{"formula": "TaNi2Zn intermetallic", "sg": "P4/mmm", "xc": "HSE06", "DOS within ~0.4 eV of E_F [states/eV per atom]": 0.415, "Hill shear modulus [GPa]": 77.28, "aggregate Young's modulus Y (VRH) [GPa]": 202.9, "isotropic Poisson ratio (VRH)": 0.313, "polycrystalline P-wave velocity [km s⁻¹]": 4.927, "v_t (polycrystal) [km s⁻¹]": 2.572}
{"formula": "sodium barium gallium fluoride NaBaGaF6", "sg": "P312", "case": "neutral oxygen in an interstitial position (O_i), 27-atom host supercell, chemical potentials taken from the elemental phases", "xc": "HSE06", "formation energy E_f [eV]": 2.52}
{"formula": "IrNi5", "sg": "C2/m", "case": "(110) surface, 12.8 Å film", "xc": "HSE06", "remark": "doubtful: the cells may be in different spin or electronic states, so their differences needn't come from the stated change", "workfunction [eV]": 4.58}
{"formula": "Cd3ZnSSe3", "sg": "Amm2", "xc": "HSE06", "computed widest band gap in the vicinity of the Fermi level [eV]": 1.737, "computed energy of the lowest unoccupied state relative to the highest occupied state [eV]": 1.737}